Within r²SCAN, the point defect Cd_Bi in tetragonal intermetallic FeBi2 (I4/mcm) (1 of 16 replaced) (remark: doubtful) is found to have a net spin moment of the cell of 20.75 μB. orthorhombic intermetallic FeCd6 (Cmcm) was studied in WC, where its net moment equals 0.3 μB per atom. Within r²SCAN-L, hexagonal intermetallic Zr3Co2PtAl3 (P-62m) is found to have a density of states within about 0.2 eV of the Fermi level of 0.575 states/eV per atom. Within r²SCAN+D3(BJ)-ATM, the (110) facet of tetragonal intermetallic Sc2PdAg (P4/mmm) (slab thickness = 7.0 Å) is found to have a work function of 3.5 eV. Within AM05, tetragonal rhodium palladium antimonide (Rh2PdSb) (I4/mmm) is found to have a density of states within about 0.4 eV of the Fermi level of 0.971 states/eV per atom. Within SCAN+rVV10, P substituting for B in La3Pt9ZnB2 (P-3m1) (1 in 4) is found to have a density of states within about 0.4 eV of the Fermi level of 0.276 states/eV per atom. The (110) facet of D4-ordered AgSbTe2 (slab thickness = 15.0 Å) was studied in LDA, where its work function equals 4.6 eV. The (100) facet of tetragonal zirconium gallium selenide (ZrGaSe) (P4/nmm) (slab thickness = 3.7 Å) was studied in HSE06 (remark: doubtful: it includes the strain energy of another functional's geometry), where its surface energy equals 0.8 J/m². Within HSE06, tetragonal Sc2VAsO8 (I-4m2) is found to have a calculated band gap of 4.9 eV. Within LDA, Ge substituting for As in InAl3N3As (Pm) (1 in 4) is found to have a density of states within about 0.4 eV of the Fermi level of 0.121 states/eV per atom. Within r²SCAN, the (11-20) facet of rhombohedral CrTiSiN (R3m) (slab thickness = 8.7 Å) is found to have a calculated band gap of 0.0 eV. The (110) facet of tetragonal intermetallic ZrNbMn2 (P4/mmm) (slab thickness = 6.5 Å) was studied in PBEsol, where its net moment equals 0.6 μB per atom. Within BEEF-vdW, the (010) surface of TaNbMo2 (Cmm2) (6.9 Å film) (remark: doubtful: it includes the strain energy of another functional's geometry) is found to have a surface energy of 2.7 J/m². Within r²SCAN+D3(BJ), monoclinic Bi6SeS5Te3 (Cm) is found to have a mean electron mass of 0.21 electron masses. Within BEEF-vdW, monoclinic Hf3TaS2Se6 (P2/m) is found to have a density of states within about 0.4 eV of the Fermi level of 0.301 states/eV per atom. The point defect Ge_Si in cubic cobalt silicide (Co7Si) (Fm-3m) (1 of 4 replaced) was studied in PBEsol, where its density of states within about 0.4 eV of the Fermi level equals 1.368 states/eV per atom, its spin polarisation near the Fermi level equals -42.27 %, its net spin moment of the cell equals 36.72 μB and its largest spin moment on one atom equals 1.549 μB.